At the r2SCAN level, Pd6Zn [R-3m] shows a reflectance (450 nm) of 58 %, a reflectance (550 nm) of 63 %, a reflectance (633 nm) of 65 % and a reflectance (650 nm) of 65 %. According to r2SCAN+U, CaCu3Ga2Ta2O12 [Pn-3, No. 201] has a field gradient Vzz (Ca) of 0.00 ×10²¹ V/m², a field gradient Vzz (Cu) of -11.0 ×10²¹ V/m², a field gradient's asymmetry (Cu) of 0.17, a quadrupole coupling size (Cu) of 58.8 MHz, a highest NQR line (Cu) of 29.5 MHz and a field gradient Vzz (Ga) of -0.49 ×10²¹ V/m². According to r2SCAN, Mg3InAl [Pnma, No. 62] has a bulk modulus of 50 GPa. At the r2SCAN level, CuPaS3 [Cmcm] shows a mean Bader basin volume (Cu) of 12.9 Å³, a mean Bader basin volume (Pa) of 18.0 Å³ and a mean Bader basin volume (S) of 23.2 Å³.